Calculated properties

an O vacancy near the interface of SiO2 on Si3N4, 0.4 Å into the amorphous Si3N4 from interface 2, at a site bonded to 2 Si by DFT-HSE06 (remark: one site in one model; a metastable level; the glass itself may hold the carrier; this method missed its lab check) -> defect level (+1/0) above EV of a-Si₃N₄ 0.07 eV, separation between the amorphous Si₃N₄ conduction-band edge and the +1/0 trap level, EC − Et 4.37 eV, defect level (+1/0) above EV of a-SiO₂ 2.40 eV, separation between the amorphous SiO₂ conduction-band edge and the +1/0 trap level, EC − Et 5.07 eV
interstitial H in amorphous Ga-Zn oxide (Ga:Zn = 2:1), 168-atom sample no. 6 by r2SCAN + transition-state theory (remark: a learned potential made the glass; not checked against measurements) -> proton diffusivity relative to that of the deuteron at 100 °C 2.0, proton diffusivity relative to that of the deuteron at 200 °C 1.9, proton diffusivity relative to that of the deuteron at 300 °C 1.7, proton diffusivity relative to that of the deuteron at 400 °C 1.6
Si(100)-(2×1), with one Br on each dimer atom, one impact of a neutral 35 eV Ar atom, incident along the normal, aimed at a point 0.1 Å from the highest Si atom, on a line that passes 0.77 Å from Br 2.1 Å above the top and 0.10 Å from Si at the top, slab at 0 K, at the moment of the greatest force on the projectile by RPBE on r2SCAN geometries (remark: not checked against measurements; one trajectory, not a mean) -> potential energy relative to the slab at rest and the projectile at infinity 19.45 eV
gas-phase dissociative attachment (e + GaCl(OH) → OH⁻ + GaCl) by CCSD(T)//ωB97X-D3(BJ) (remark: not checked against measurements) -> thermochemical onset at 0 K 0.28 eV